Simulation summary

| Crystal | Case | Theory | Remark | Result |
|---|---|---|---|---|
| La-doped polar orthorhombic (Pca2_1) ZrO$_2$ with La on 6.25% of cation sites, compensating vacancies on 1.56% and uncompensated vacancies on 1.56% of the O sites | stress-free, one quasi-random Zr30La2O62 cell, single domain, axis 1 the long one and 3 along the polarization as counted from fluorite | r²SCAN+rVV10 | not checked against measurements; the gap is narrow, which makes responses unsure | e$_{33}$ -1.80 C m⁻²; e$_{31}$ -1.59 C m⁻²; e$_{32}$ -2.00 C m⁻²; e$_{15}$ -0.27 C m⁻²; e$_{24}$ 0.66 C m⁻² |
| an NbOI2-type monolayer of NbOCl2 | at +2% biaxial strain, relaxed from a polar start | r2SCAN meta-GGA | the same calculation in r2SCAN+rVV10 missed its lab check | polar displacement of the metals along the metal-oxygen chain axis 0.193 Å |